Computed values

Ge3S4Se4Sn in P222, no. 16
functional: HSE06+D3(BJ)
remark: doubtful: it includes the strain energy of another functional's geometry
alloy formation enthalpy from the Pccm parent compounds SnSSe and GeSSe: 7.026 meV per atom